DFT results

Q: What does GGA-PBE give for a sheet of ZrSeTe?
A: The calculated smallest direct gap is 0.736 eV.

Task: estimate the HSE03 result for rhombohedral aluminum indium oxide (AlInO3) in R-3c, no. 167.
Answer: calculated smallest direct gap 3.272 eV